First-principles data

short-circuited Au/BaTiO3/Au heterostructure (tetragonal P4mm film, all layers (001)-oriented), 17 cation planes thick, ending in TiO2, fcc Au strained to fit the film, abrupt single-domain model, planes counted from the interface that the polarization points away from; r²SCAN+rVV10 (remark: not checked against measurements); layer-projected DOS at the Fermi energy, cation layer 13: 0.91 per eV per cation; layer-projected DOS at the Fermi energy, cation layer 14: 0.011 per eV per cation; layer-projected DOS at the Fermi energy, cation layer 15: 0.73 per eV per cation; layer-projected DOS at the Fermi energy, cation layer 16: 0.0086 per eV per cation; layer-projected DOS at the Fermi energy, cation layer 17: 0.29 per eV per cation
beta-Si3N4, defect pair of the N vacancy and substitutional B on the Si site (VN–BSi), charge -1, spin 1/2, on the N site with 3 Si at a mean 1.73 Å, about Cs symmetry, nucleus: N with 3 Si at 1.71 to 1.81 Å, 1.81 Å from the atom with the most spin, mean of 2 alike; DFT-HSE06 (remark: this charge is never the stable one); spin-up minus spin-down p occupation in the atom's PAW sphere: 0.004 electrons
monoclinic HfO2 [P21/c], Al on Hf's site next to a vacancy of O, charge 0, spin 1/2, on the O site with 3 Hf at a mean 2.08 Å, about C1 symmetry, nucleus: Hf with 7 O at 2.05 to 2.25 Å, 3.38 Å from the atom with the most spin; r²SCAN on HSE06 geometries (remark: hardly checked against measurements for such a metal; the orbital term is left out, and may be large; the isotropic part lacks core polarization); isotropic hyperfine coupling constant of ¹⁷⁷Hf: 20.4 MHz; b(¹⁷⁷Hf) in A∥ = a + 2b: 0.42 MHz
non-crystalline InGaZnO4 formed by cooling at 270 kelvin per picosecond, O atom (bonded to 2 Ga and 2 Zn; 3.54 Å from the defect) at an O vacancy holding one H (charge -1; as H on metal; the missing O was bonded to 1 In, 1 Ga and 1 Zn; nearest metals Zn at 1.6 Å, In at 2.0 Å, Ga at 2.5 Å, Zn at 3.1 Å and Zn at 3.5 Å); DFT-r2SCAN (remark: such values missed their lab check; a learned potential made the glass; it may ionize in a larger cell; metals trap two of the electrons, and in HSE06 such forms are almost never as stable as charge +1; includes a lasting rearrangement of the glass); electric quadrupole coupling constant C_Q of the O-17 nucleus: -2.47 MHz; η_Q: 0.86
reaction cyclo[CH(SiH)CHCHCHCH]* → (Cp)* + SiH* on Sc/Si-terminated ScSi(010) (axes c < a < b); rev-vdW-DF2 (remark: this method missed its lab check; the program warned about an electronic state; the saddle has no imaginary mode on a rigid slab); E_TS − E_IS, with the adsorbed reactant as initial state: 0.26 eV
Ru5Ta3B2 [P4/mbm, No. 127], after r2SCAN structural relaxation; LAK; Sharvin conductance per unit area through the (001) plane: 0.341 ×10¹⁵ S/m²; Sharvin conductance per unit area through the (100) plane: 0.0539 ×10¹⁵ S/m²; Sharvin conductance per unit area through the (110) plane: 0.0596 ×10¹⁵ S/m²; Sharvin conductance per unit area through the (101) plane: 0.325 ×10¹⁵ S/m²; Sharvin conductance per unit area through the (111) plane: 0.311 ×10¹⁵ S/m²
β-Ga2O3 [C2/m], Ag on Ga's site, in its lowest form at each charge; DD-r²SCAN (remark: not checked against measurements); acceptor ionization energy (-/0): 2.98 eV; pressure dependence of the (0/-1) level above E_V, d(E_T − E_V)/dP: 20 meV/GPa; pressure coefficient of the energy separation from the (0/-1) level up to the CBM: 24 meV/GPa
the reaction SiCl2N(CH3)2* → SiClN(CH3)2* + Cl* on Si-terminated C54-TiSi2(111); harmonic transition-state theory on optB88-vdW//rev-vdW-DF2 (remark: the same calculation in rev-vdW-DF2 missed its lab check on barriers); base-10 logarithm of the forward reaction rate constant in s⁻¹ at 200 °C: 6.0; base-10 logarithm of the forward reaction rate constant in s⁻¹ at 300 °C: 7.1; base-10 logarithm of the forward reaction rate constant in s⁻¹ at 400 °C: 7.9; log10(k_rev/s⁻¹) at 300 °C, per site at unit coverages: 10.1